Simulation summary

[DD-PBE0 on HSE06 geometries] monoclinic ZrO2, gallium–vacancy defect pair (Ga(Zr)–V(O)), charge -2, spin 1/2, on the O site with 3 Zr at a mean 2.09 Å, about C1 symmetry, nucleus: Zr with 7 O at 2.09 to 2.27 Å, 3.36 Å from the atom with the most spin (remark: hardly checked against measurements for such a metal; the orbital term is left out, and may be large; the isotropic part lacks core polarization): ⁹¹Zr dipolar hyperfine term T (A∥ = a_iso + 2T) = -3.28 MHz